Simulation summary

When an O atom (bonded to 1 In, 1 Ga and 1 Zn; to 1 In, 1 Ga and 2 Zn without the defect; 1.51 Å from the defect) at interstitial H (charge -1; as a hydroxyl; nearest metals Ga at 2.3 Å, Zn at 2.4 Å, Zn at 2.5 Å, Ga at 2.6 Å and In at 2.8 Å) in amorphous multicomponent oxide with In, Ga and Zn cations in a mole ratio of 1:1:2 is calculated with HSE06 on r2SCAN geometries (remark: such values missed their lab check; a learned potential made the glass; metals trap two of the electrons, and in HSE06 such forms are almost never as stable as charge +1; includes a lasting rearrangement of the glass; the sign means little, as η is near 1), the ¹⁷O C_Q is -2.55 MHz.

When an O atom (bonded to 4 In at 2.13 to 2.35 Å) (the lower in coupling of 2 such) in amorphous In2O3 (defect-free, melt-quenched sample 1) is calculated with HSE06 on r2SCAN geometries (remark: such values missed their lab check; a learned potential made the glass), the ¹⁷O C_Q is -2.20 MHz.

We ran LAK on r2SCAN geometries on an O atom (bonded to 1 In and 3 Zn; 3.84 Å from the defect) at an O vacancy (charge +2; the missing O was bonded to 1 In, 1 Ga and 1 Zn; nearest metals In at 1.9 Å, Zn at 2.0 Å, Ga at 2.5 Å, Ga at 3.1 Å and Ga at 3.3 Å) in amorphous InGaZnO4 cooled from the melt at 270 K/ps (remark: such values missed their lab check; a learned potential made the glass) and found that its ¹⁷O C_Q is 2.10 MHz.

When an O atom (neighbours Ga at 1.86 Å (which has 4 O), Zn at 1.91 Å (4 O), Zn at 1.93 Å (4 O); 2.41 Å from the defect) at interstitial H (charge -1; as H on metal; nearest metals Zn at 1.6 Å, Zn at 1.6 Å, Zn at 2.6 Å, Zn at 2.8 Å and Zn at 3.5 Å) in amorphous GaZnO_x (Ga/Zn = 1/2) is calculated with LAK on r2SCAN geometries (remark: such values missed their lab check; a learned potential made the glass; usually not the lowest form at this charge; includes a lasting rearrangement of the glass), the ¹⁷O C_Q is 5.86 MHz and the asymmetry parameter η of the electric field gradient tensor is 0.34.

We ran r2SCAN with semicore states on an O atom (bonded to 3 In at 2.09 to 2.12 Å) in amorphous multicomponent oxide with In, Ga and Zn cations in a mole ratio of 4:2:3 (defect-free, melt-quenched sample 1) (remark: such values missed their lab check; a learned potential made the glass; the sign means little, as η is near 1) and found that its ¹⁷O C_Q is -4.09 MHz.

When an O atom (bonded to 4 In at 2.13 to 2.56 Å) in amorphous multicomponent oxide with In, Ga and Zn cations in a mole ratio of 5:1:6 (defect-free, melt-quenched sample 1) is calculated with r2SCAN with semicore states (remark: such values missed their lab check; a learned potential made the glass), the ¹⁷O C_Q is 4.19 MHz.

We ran HSE06 on r2SCAN geometries on an O atom (bonded to 2 Ga and 2 Zn at 1.90 to 2.12 Å) in amorphous GaZnO_x (Ga/Zn = 5/1) (defect-free, melt-quenched sample 1) (remark: such values missed their lab check; a learned potential made the glass) and found that its ¹⁷O C_Q is 2.54 MHz.

We ran HSE06 on r2SCAN geometries on an O atom (bonded to 1 In and 3 Zn; 2.72 Å from the defect) at an O vacancy holding one H (charge +1; as H on metal; the missing O was bonded to 2 In and 2 Zn; nearest metals In at 2.1 Å, Zn at 2.2 Å, In at 2.5 Å, Zn at 2.7 Å and Zn at 2.7 Å) in amorphous In-Zn oxide (In:Zn = 1:3) (remark: such values missed their lab check; a learned potential made the glass) and found that its ¹⁷O C_Q is 3.10 MHz.

We ran HSE06 on r2SCAN geometries on an O atom (neighbours Ga at 1.86 Å (which has 4 O), Ga at 1.87 Å (4 O), Zn at 2.32 Å (5 O), In at 2.42 Å (4 O); 3.23 Å from the defect) at an O vacancy (charge 0; the missing O was bonded to 1 In and 1 Ga; nearest metals Ga at 1.6 Å, In at 1.7 Å, Ga at 2.8 Å, Zn at 3.0 Å and Ga at 3.7 Å) in amorphous multicomponent oxide with In, Ga and Zn cations in a mole ratio of 1:4:1 (remark: such values missed their lab check; a learned potential made the glass) and found that its ¹⁷O C_Q is 4.79 MHz and its asymmetry parameter η of the electric field gradient tensor is 0.55.

When an O atom (bonded to 2 In and 2 Zn at 2.02 to 2.20 Å) in amorphous multicomponent oxide with In, Ga and Zn cations in a mole ratio of 10:1:1 (defect-free, melt-quenched sample 3) is calculated with r2SCAN with semicore states (remark: such values missed their lab check; a learned potential made the glass; the sign means little, as η is near 1), the ¹⁷O C_Q is 2.44 MHz.

We ran LAK on r2SCAN geometries on an O atom (bonded to 3 Ga; 3.72 Å from the defect) at an O vacancy (charge 0; the missing O was bonded to 1 In and 2 Ga; nearest metals Ga at 1.5 Å, Ga at 1.6 Å, In at 2.7 Å, Zn at 3.3 Å and In at 3.5 Å) in amorphous multicomponent oxide with In, Ga and Zn cations in a mole ratio of 1:3:2 (remark: such values missed their lab check; a learned potential made the glass) and found that its ¹⁷O C_Q is 4.79 MHz.

We ran HSE06 on r2SCAN geometries on an O atom (of a hydroxyl; neighbours In at 2.20 Å (which has 5 O), In at 2.26 Å (5 O), In at 2.36 Å (4 O); H at 0.972 Å; 0.97 Å from the defect) at an O vacancy holding two H (charge +2; as one H on metal and a hydroxyl; the missing O was bonded to 2 In and 2 Zn; nearest metals In at 2.0 Å, Zn at 2.2 Å, In at 2.4 Å, Zn at 2.7 Å and Zn at 3.1 Å) in amorphous multicomponent oxide with In, Ga and Zn cations in a mole ratio of 3:1:1 (remark: such values missed their lab check; a learned potential made the glass) and found that its ¹⁷O C_Q is -5.01 MHz and its asymmetry parameter η of the electric field gradient tensor is 0.48.